DFT results

Q: What does HSEsol give for InSnSb [P3m1]?
A: The density of states within about 0.4 eV of the Fermi level is 0.342 states/eV per atom.

Task: estimate the HSE12 result for ZrOsAs [P31m].
Answer: density of states within about 0.4 eV of the Fermi level 0.358 states/eV per atom